{"compound": "cadmium selenide", "space_group": "P6_3mc", "system": "(11-20) IDB*, sheared in-plane away from the ideal structure, repeat length 30 Å", "method": "HSE06 on r²SCAN geometries", "remark": "not checked against measurements", "calculated bandgap of the fault-free crystal [eV]": 1.545}
{"compound": "aluminum arsenide", "space_group": "F-43m", "system": "intrinsic-type stacking fault on the (111) plane, spacing between periodic images d = 46 Å", "method": "DFT-r2SCAN", "remark": "not checked against measurements", "calculated bandgap of the fault-free crystal [eV]": 1.812}
{"compound": "ZnS", "space_group": "P63mc", "system": "I3 (T2) stacking fault on (0001), repeated every 50 Å", "method": "DFT-r2SCAN", "remark": "not checked against measurements", "calculated bandgap of the fault-free crystal [eV]": 2.784}
{"compound": "indium arsenide", "space_group": "F-43m", "system": "CTB on (111), rotation twin, 3% compression along the plane normal, enthalpy at that constant normal stress, repeat distance 34 Å", "method": "HSE06 on r²SCAN geometries", "remark": "not checked against measurements", "calculated bandgap of the fault-free crystal [eV]": 0.388}
{"compound": "gallium phosphide", "space_group": "P6_3mc", "system": "extrinsic stacking fault (ESF) on (0001), spacing between periodic images d = 54 Å", "method": "HSE06 on r²SCAN geometries", "calculated bandgap of the fault-free crystal [eV]": 2.179}
{"compound": "germanium", "space_group": "Fd-3m", "system": "intrinsic-type stacking fault on the (111) plane, εzz = +3% (z ∥ plane normal), enthalpy at the corresponding fixed σzz, repeat distance 47 Å", "method": "TASK on r²SCAN geometries", "remark": "not checked against measurements", "calculated bandgap of the fault-free crystal [eV]": 0.365}
{"compound": "beryllium oxide", "space_group": "P6_3mc", "system": "(10-10) IDB*, biaxially stretched by 2% in the plane, recurring with a period of 30 Å", "method": "HSE06 on r²SCAN geometries", "remark": "not checked against measurements", "calculated bandgap of the fault-free crystal [eV]": 9.136}
{"compound": "boron arsenide", "space_group": "F-43m", "system": "extrinsic stacking fault (ESF) on (111), spacing between periodic images d = 53 Å", "method": "HSE06 on r²SCAN geometries", "calculated bandgap of the fault-free crystal [eV]": 1.827}
{"compound": "gallium arsenide", "space_group": "P6_3mc", "system": "(11-20) IDB*, spacing between periodic images d = 30 Å", "method": "HSE06 on r²SCAN geometries", "remark": "not checked against measurements", "calculated bandgap of the fault-free crystal [eV]": 1.351}
{"compound": "indium nitride", "space_group": "P6_3mc", "system": "(10-10) IDB*, biaxially stretched by 2% in the plane, recurring with a period of 30 Å", "method": "HSE06 on r²SCAN geometries", "remark": "not checked against measurements", "calculated bandgap of the fault-free crystal [eV]": 0.462}
{"compound": "gallium antimonide", "space_group": "F-43m", "system": "(111) lamella of four hexagonal-stacked layers, both boundaries taken together, periodic images 57 Å apart", "method": "HSE06 on r²SCAN geometries", "remark": "not checked against measurements", "calculated bandgap of the fault-free crystal [eV]": 0.764}
{"compound": "indium phosphide", "space_group": "F-43m", "system": "(110) APB, periodic faults 29 Å apart, at +2% equibiaxial in-plane strain, after lateral sliding from ideal registry", "method": "TASK on r²SCAN geometries", "remark": "not checked against measurements", "calculated bandgap of the fault-free crystal [eV]": 1.474}
{"compound": "SiC", "space_group": "P63mc", "system": "inversion domain boundary of the type IDB* on (10-10), repeated every 30 Å", "method": "HSE06 on r²SCAN geometries", "remark": "not checked against measurements", "calculated bandgap of the fault-free crystal [eV]": 3.160}
{"compound": "ZnO", "space_group": "P63mc", "system": "inversion domain boundary of the type IDB* on (10-10), under 2% tensile biaxial strain in the plane, repeated every 30 Å", "method": "HSE06 on r²SCAN geometries", "remark": "not checked against measurements", "calculated bandgap of the fault-free crystal [eV]": 2.425}
{"compound": "beryllium selenide", "space_group": "F-43m", "system": "intrinsic-type stacking fault on the (111) plane, spacing between periodic images d = 51 Å", "method": "HSE06 on r²SCAN geometries", "calculated bandgap of the fault-free crystal [eV]": 3.487}
{"compound": "Si", "space_group": "Fd-3m", "system": "intrinsic stacking fault on (111), repeated every 44 Å", "method": "DFT-r2SCAN", "remark": "not checked against measurements", "calculated bandgap of the fault-free crystal [eV]": 0.774}